First-principles data

Calculations on Re on C's site in 4H-SiC in P63mc (4H polytype, quasi-cubic (k) C site, charge +3, Re relaxed off the site, no free-carrier scattering, 1e20 defects/cm³) with PBEsol (partly with r2SCAN force constants) + T-matrix and Boltzmann transport (remark: the same calculation in r2SCAN missed its lab check on dopants that give free carriers; the defect's scattering is probably a little low; from a small supercell, whose images affect the defect strongly) yield a 300 K lattice thermal conductivity k_⊥c of 91.9 W/(m K) and a lattice thermal conductivity along the c axis at 300 K of 86.8 W/(m K).